Task: estimate the DFT-r2SCAN result for Mn2HgS2Te [I-4m2] (remark: not the ground state).
Answer: net magnetic moment 1.67 μB per atom

Q: What does WC give for Fe14AlSi [Cmmm]?
A: The net magnetic moment is 1.59 μB per atom.

Q: What does DFT-PBEsol give for Fe2Rh5Pt [I4/mmm]?
A: The net magnetic moment is 0.94 μB per atom.

Task: estimate the DFT-r2SCAN result for Cr2Ti3O8 [C2/m] (in the unit cell of Cu2Ti3O8).
Answer: net magnetic moment 0.62 μB per atom

Q: What does r2SCAN+D3(BJ) give for VSe5 [Cmcm] (AFM, alternating (001) planes)?
A: The net magnetic moment is 0.00 μB per atom.

Q: What does r2SCAN0 give for KMnBiCl6 [P312]?
A: The net magnetic moment is 0.56 μB per atom.

Q: What does DFT-PBEsol give for Co7AgCuSn3 [Imm2]?
A: The net magnetic moment is 0.67 μB per atom.

Q: What does rev-vdW-DF2 give for Ti3Si5C8 [P3m1]?
A: The net magnetic moment is 0.03 μB per atom.

Q: What does DFT (LDA) give for Ni7Ge [P-6m2]?
A: The net magnetic moment is 0.25 μB per atom.

Task: estimate the DFT-PBEsol result for Cr3NbHf2N6 [P3m1].
Answer: net magnetic moment 0.60 μB per atom

Q: What does PBE+U give for SrMnSn2O7 [Ama2]?
A: The net magnetic moment is 0.27 μB per atom.

Q: What does DFT-PBEsol give for ScFe2CoC [P4/mmm] (remark: doubtful: two programs disagree under PBEsol)?
A: The net magnetic moment is 0.10 μB per atom.

Task: estimate the DFT (LDA) result for CoPt2Pd2 [I4/mmm] (at 5 gigapascals).
Answer: net magnetic moment 0.58 μB per atom

Q: What does PBEsol+SOC give for UCu2P2 [P-3m1] (under biaxial strain of +2.25% in the (10-10) plane)?
A: The net magnetic moment is 0.35 μB per atom.

Q: What does PBEsol+U give for LiFeSn2O6 [R3] (UUD spin structure)?
A: The net magnetic moment is 0.17 μB per atom.

Q: What does DFT (LDA) give for AlB2-type CrB2 [P6/mmm]?
A: The net magnetic moment is 0.18 μB per atom.